Simulation summary

r²SCAN+D3(BJ) predicts that tetragonal Br5 Cs2 F1 Re1 in I4mm, #107 (remark: not the ground state) has a conduction-band effective mass of 1.43 mₑ.
MS-PBEl predicts that tetragonal Pd2 Sc1 Y1(110) surface in P4/mmm, #123 (film thickness 9.5 Å) (remark: doubtful) has a density of electronic states g(E) within roughly 0.2 eV on either side of the Fermi level of 0.638 states/eV per atom.
TASK predicts that monoclinic Cu2 K1 Se4 Ta1 in Pm, #6 has a theoretical largest energy gap near the Fermi level of 2.222 eV and a theoretical energy of the lowest unoccupied state relative to the highest occupied state of 2.222 eV.
r²SCAN+D3(BJ) gives a Bi atom occupying a Te lattice site (Bi_Te) (site 3 of 3) in 1T'-TaTe₂ in C2/m, #12 (1 out of 18) a cell length a of 14.87 Å, a unit-cell edge length b of 3.640 Å, a c lattice constant of 9.437 Å, a mean dopant–neighbour distance over the 3 closest atoms of 2.896 Å and a ΔV/V (per-atom volumes) of -0.284 %.
PBEsol+SOC predicts that a neutral As monovacancy (V_As) (5-fold site) in tetragonal As2 Np1 in P4/nmm, #129 (cell size N_atoms = 24) has a density of electronic states g(E) within roughly 0.4 eV on either side of the Fermi level of 1.641 states/eV per atom, a cell spin magnetic moment of 21.71 μ_B, a maximum atom-resolved spin moment of 2.845 μ_B and a largest orbital moment magnitude on any atom of 3.215 μ_B.
BEEF-vdW predicts that columbite-type SnO₂(110) surface (film thickness 3.7 Å) has a VBM depth below vacuum of 7.93 eV. Measurements on SnO2 (P42/mnm) find an ionisation energy of 7.9 eV.
r2SCAN gives orthorhombic Ba1 Li2 P2 in Fmmm, #69 a bulk elastic modulus of 47 GPa.
HSE06 gives orthorhombic Al3 Au4 In1 Ti4 in Imm2, #44 a cell volume per atom of 16.8 Å³/atom.
PBEsol gives rhombohedral Bi2 Cs1 K2 Li1 Rb2 in R3̄m, #166 a modulus of rigidity (Hill average) of 5.38 GPa, a VRH-averaged elastic modulus E of 13.99 GPa, an elastic stiffness constant C11 of 25.58 GPa, an elastic stiffness constant C12 of 8.19 GPa, an elastic stiffness constant C13 of 3.05 GPa and an elastic stiffness constant C33 of 25.85 GPa.
PET-MAD-S 1.6+D3(BJ) (machine-learned potential) predicts that monoclinic Mo3 S2 Se8 W2 in Cm, #8 (remark: without LO-TO splitting) has a highest phonon wavenumber at q = 0 (without LO–TO splitting) of 395 cm^-1.
HSE12s predicts that an atomically thin sheet of orthorhombic Cr1 In1 S3 in Cmc2₁, #36 (1 ML) has a maximum atom-resolved spin moment of 3.058 μ_B.
rVV10 predicts that trigonal Pt3 S4 Se4 Ta1 in P3m1, #156 has a density of electronic states g(E) within roughly 0.4 eV on either side of the Fermi level of 0.274 states/eV per atom.
vdW-DF-cx predicts that a neutral La monovacancy (V_La) (next to 4 Ge, 4 La, 8 Ni and 6 P) in tetragonal Ge1 La2 Ni4 P3 in P4mm, #99 (30-atom host supercell, chemical potentials taken from the elemental phases) (remark: doubtful: it includes the strain energy of another functional's geometry) has a defect formation energy of 4.92 eV.
BEEF-vdW gives the (11-20) surface of DyCd2 in P6/mmm (4.9 Å film) an electron spin polarization in an energy window around EF of -55.44 % and a maximum atom-resolved spin moment of 4.446 μ_B.
r2SCAN predicts that the (100) surface of Np in P4/nmm (6.8 Å film) has a nearest-neighbor distance averaged over all atoms of 2.443 Å, a distance between the top and bottom atomic planes of the slab of 4.492 Å and a shortest interatomic distance of 2.401 Å.
r2SCAN predicts that tetragonal Br1 Cl5 Cs2 Os1(100) surface in I4mm, #107 (film thickness 14.6 Å) has a conduction band minimum below the vacuum level of 5.21 eV.
HSE12 gives orthorhombic Ag1 O7 S1 Se1 Ta1 in Ama2, #40 (remark: doubtful: it includes the strain energy of another functional's geometry) an enthalpy of mixing ΔH_mix from the Cmcm end members AgSe₂TaO₇ and AgS₂TaO₇ of 1.636 meV atom⁻¹.
r2SCAN gives a Cd atom occupying an In lattice site (Cd_In) in trigonal Al5 Ga2 In1 N8 in P3m1, #156 (1 out of 4) a cell length a of 3.164 Å, a c lattice constant of 20.74 Å, a mean dopant–neighbour distance over the 4 closest atoms of 2.158 Å and a ΔV/V (per-atom volumes) of -0.130 %.
HSE06 gives monoclinic C1 S2 Se3 Y6 in C2/m, #12 (remark: doubtful: it includes the strain energy of another functional's geometry) an enthalpy of formation of -1.91 eV atom⁻¹.
LAK gives a neutral Pd monovacancy (V_Pd) (6-fold site) in tetragonal Pd5 Se8 in I4̄m2, #119 (Pd-rich environment, 26 atoms per supercell) (remark: doubtful: it includes the strain energy of another functional's geometry) a defect formation energy of 1.99 eV.
r²SCAN-L gives a neutral O monovacancy (V_O) (site 1 of 2) in monoclinic O4 Pd1 Pt1 Rb2 in Pm, #6 (cell size N_atoms = 32) (remark: doubtful: the average over energy may be far from the value at the Fermi level itself, and can even change the other way) a density of electronic states g(E) within roughly 0.4 eV on either side of the Fermi level of 0.726 states/eV per atom.
HSE06+D3(BJ) predicts that an atomically thin sheet of monoclinic Hf1 S1 Se3 Ti1 in Pm, #6 (3 ML) has a theoretical electronic band gap of 0.56 eV.
PBEsol gives Cl substituting for S in MgCu2SiSSe3 in Cm (1 in 4) a ΔE_sub of 1.16 eV.
r²SCAN+D3(BJ) predicts that an atomically thin sheet of monoclinic Te3 Zr1 in P2₁/m, #11 (1 ML) has a cleavage energy Ecl of 0.39 J/m^2.